Computed values

| formula | symmetry | method | remark | energy of mixing ΔE_mix (reference states: YScPt₂ and LaScPt₂, both in space group P4/mmm) [meV atom⁻¹] |
|---|---|---|---|---|
| La₃YSc₄Pt₈ | I4/mmm | DFT (PBEsol) | doubtful | 6.389 |